tetragonal CaTa₂Ru₃ intermetallic (space group P4/mmm) was studied in r²SCAN, where its ε2 at 3 eV excluding the intraband (Drude) term equals 22 and its ε2 at 5 eV excluding the intraband (Drude) term equals 13. tetragonal Hf₅Zn₄Al intermetallic (space group P4/mmm) was studied in r²SCAN, where its ε2 at 0.5 eV excluding the intraband (Drude) term equals 54, its ε2 at 0.75 eV excluding the intraband (Drude) term equals 33, its ε2 at 1 eV excluding the intraband (Drude) term equals 24, its ε2 at 1.25 eV excluding the intraband (Drude) term equals 29, its ε2 at 1.5 eV excluding the intraband (Drude) term equals 29 and its ε2 at 2 eV excluding the intraband (Drude) term equals 26. Within r2SCAN+rVV10, Sr4SbP2 (space group I-42d) is found to have an ε2 at 0.5 eV excluding the intraband (Drude) term of 22, an ε2 at 0.75 eV excluding the intraband (Drude) term of 8.8, an ε2 at 1 eV excluding the intraband (Drude) term of 7.1, an ε2 at 1.25 eV excluding the intraband (Drude) term of 2.8, an ε2 at 1.5 eV excluding the intraband (Drude) term of 1.1 and an ε2 at 2 eV excluding the intraband (Drude) term of 0.19. Within r2SCAN+rVV10, tetragonal tantalum selenide (Ta₂Se) (space group P4/nmm) is found to have an ε2 at 3 eV excluding the intraband (Drude) term of 12 and an ε2 at 5 eV excluding the intraband (Drude) term of 9.6. TbPd2Ge (space group Pnma) was studied in r²SCAN, where its ε2 at 3 eV excluding the intraband (Drude) term equals 12 and its ε2 at 5 eV excluding the intraband (Drude) term equals 7.6. BaGa2Sn6 (space group P4/mmm) was studied in r²SCAN, where its ε2 at 0.5 eV excluding the intraband (Drude) term equals 123, its ε2 at 0.75 eV excluding the intraband (Drude) term equals 107, its ε2 at 1 eV excluding the intraband (Drude) term equals 66, its ε2 at 1.25 eV excluding the intraband (Drude) term equals 57, its ε2 at 1.5 eV excluding the intraband (Drude) term equals 48 and its ε2 at 2 eV excluding the intraband (Drude) term equals 37. Within r²SCAN, tetragonal scandium nickel rhodium carbide (Sc₂Ni₂Rh₄C) (space group I4/mmm) is found to have an ε2 at 3 eV excluding the intraband (Drude) term of 16 and an ε2 at 5 eV excluding the intraband (Drude) term of 10. Within r2SCAN+rVV10, monoclinic GaLa₄PS₂ (space group P2/m) is found to have an ε2 at 0.5 eV excluding the intraband (Drude) term of 30, an ε2 at 0.75 eV excluding the intraband (Drude) term of 29, an ε2 at 1 eV excluding the intraband (Drude) term of 23, an ε2 at 1.25 eV excluding the intraband (Drude) term of 15, an ε2 at 1.5 eV excluding the intraband (Drude) term of 11 and an ε2 at 2 eV excluding the intraband (Drude) term of 5.7. monoclinic LaRhZn intermetallic (space group C2/m) was studied in r²SCAN, where its ε2 at 0.5 eV excluding the intraband (Drude) term equals 54, its ε2 at 0.75 eV excluding the intraband (Drude) term equals 31, its ε2 at 1 eV excluding the intraband (Drude) term equals 24, its ε2 at 1.25 eV excluding the intraband (Drude) term equals 25, its ε2 at 1.5 eV excluding the intraband (Drude) term equals 21 and its ε2 at 2 eV excluding the intraband (Drude) term equals 17. Ni3InAs (space group Pmmn) was studied in r²SCAN, where its ε2 at 3 eV excluding the intraband (Drude) term equals 11 and its ε2 at 5 eV excluding the intraband (Drude) term equals 9.4. orthorhombic MgRuSn intermetallic (space group Imma) was studied in r²SCAN, where its ε2 at 3 eV excluding the intraband (Drude) term equals 8.2 and its ε2 at 5 eV excluding the intraband (Drude) term equals 7.5. Sc5TiNi6 (space group Immm) was studied in r²SCAN, where its ε2 at 3 eV excluding the intraband (Drude) term equals 14 and its ε2 at 5 eV excluding the intraband (Drude) term equals 9.8. YCr2O6 (space group P-31m) was studied in r2SCAN+U, where its ε2 at 0.5 eV excluding the intraband (Drude) term equals 32, its ε2 at 0.75 eV excluding the intraband (Drude) term equals 15, its ε2 at 1 eV excluding the intraband (Drude) term equals 5.3, its ε2 at 1.25 eV excluding the intraband (Drude) term equals 1.7, its ε2 at 1.5 eV excluding the intraband (Drude) term equals 1.5 and its ε2 at 2 eV excluding the intraband (Drude) term equals 3.6. EuGe (space group Cmcm) was studied in r²SCAN, where its ε2 at 0.5 eV excluding the intraband (Drude) term equals 22, its ε2 at 0.75 eV excluding the intraband (Drude) term equals 16, its ε2 at 1 eV excluding the intraband (Drude) term equals 12, its ε2 at 1.25 eV excluding the intraband (Drude) term equals 9.1, its ε2 at 1.5 eV excluding the intraband (Drude) term equals 8.7 and its ε2 at 2 eV excluding the intraband (Drude) term equals 9.5. rhombohedral gallium tin bismuth telluride (GaSnBiTe) (space group R3m) was studied in r2SCAN+rVV10, where its ε2 at 3 eV excluding the intraband (Drude) term equals 18 and its ε2 at 5 eV excluding the intraband (Drude) term equals 8.3. Within r²SCAN, tetragonal strontium lanthanum palladium silicide (SrLaPd₄Si₄) (space group P4/mmm) is found to have an ε2 at 0.5 eV excluding the intraband (Drude) term of 52, an ε2 at 0.75 eV excluding the intraband (Drude) term of 37, an ε2 at 1 eV excluding the intraband (Drude) term of 27, an ε2 at 1.25 eV excluding the intraband (Drude) term of 17, an ε2 at 1.5 eV excluding the intraband (Drude) term of 15 and an ε2 at 2 eV excluding the intraband (Drude) term of 7.6.